Computed values

crystal; system; functional; remark; result
a-SiO2 (4.1 OH/nm²); "reaction Mo(CO)6 → Mo(CO)5* + CO at a full inhibitor layer of butyltrihydroxysilane (bound by Si(nBu)(OH)3 + H* → SiC4H11O2* + H2O; 2.8 per nm²), A = 1.45 nm² per cell"; HSE06-D3(BJ)//r2SCAN+rVV10; "not checked against measurements; from a constrained structure, not a true saddle; one patch of a glass that a learned potential made; the slab has a lower form"; "ETS − E(separated reactants) 1.19 eV; ETS − EIS, with the adsorbed state as initial state (IS) 1.90 eV; increase in TS energy caused by the inhibitor, relative to the uninhibited surface, each at its best site 0.93 eV"
Ge–Si bond cleavage by aqueous HF2⁻ in Ge(OSiH3)(SiH3)2-SiH3 (a cluster model of SiGe beneath its native oxide); 1 M etchant, 3 more waters treated explicitly, associative channel; ωB97M-V/C-PCM//B3LYP-D4; "this method missed its lab check; ωB97M-V's barriers for Ge and SiGe are far above those from measured etch rates"; "Gibbs free energy barrier at 25 °C (largest rise from the reactants or any preceding minimum) 149.6 kJ/mol; decadic logarithm of the Eyring–Polanyi rate per bond in s⁻¹ at 25 °C with etchant at 1 mol dm⁻³ -13.4"
AlI3 adsorbed on Al-terminated θ-CuAl2(001) precovered with 3.8 (Cp) per nm²; 1.83 nm² cell; rev-vdW-DF2; "this method missed its lab check on clean surfaces; the surface itself rearranges; an adsorbed state may be short-lived; the search may have missed a lower arrangement of the layer; the clean surface's cell may differ in width; it binds differently on the clean surface"; change in adsorbate binding energy from the clean surface (positive = weakened, negative = strengthened) 0.78 eV
amorphous InGaZnO4; "In atom (neighbours O at 2.06, 2.07, 2.17 and 2.21 Å; nearest metal In at 2.93 Å; 1.86 Å from the defect) with the most spin in its sphere at an O vacancy (charge +1; the missing O was bonded to 2 In and 1 Zn; nearest metals In at 1.9 Å, In at 1.9 Å, Zn at 2.9 Å, Zn at 3.4 Å and Ga at 3.6 Å)"; r²SCAN; "a learned potential made the glass; this form is never the stable one in HSE06"; "s-channel spin population in the atom's projector augmented-wave sphere 0.074 electrons; atomic p spin population (PAW sphere) 0.077 electrons; d spin density integrated over the atom's PAW sphere 0.015 electrons"